Calculated properties

At the r2SCAN level, hexagonal wurtzite CdS (P6₃mc) containing 5.5×10²⁰ Al per cm³ on Cd sites, 2.78% of them (periodically repeated neutral impurities, r2SCAN+rVV10 lattice of the pure host) (remark: not checked against measurements) shows an average relative change in lattice parameter for an unconstrained cell of -0.070 %, a lattice strain parallel to c on releasing the cell constraint of 0.074 %, a lattice strain perpendicular to the c axis upon cell relaxation of -0.142 %, a ratio of linear lattice strain to dopant concentration, ε/N of -1.27 Å³ and a computed change in E_g due only to the lattice strain from the dopants of 0.001 eV. According to r2SCAN, InAlP2 (P-4m2) with Be on 3.12% of the Al sites (3.4×10²⁰ cm⁻³) (ordered alloy, periodic array of neutral dopants, at the undoped r2SCAN lattice) (remark: not checked against measurements) has an average relative change in lattice parameter for an unconstrained cell of -0.125 %, a lattice strain parallel to c on releasing the cell constraint of 0.022 %, a lattice strain perpendicular to the c axis upon cell relaxation of -0.199 %, a ratio of linear lattice strain to dopant concentration, ε/N of -3.68 Å³ and a computed change in E_g due only to the lattice strain from the dopants of -0.014 eV.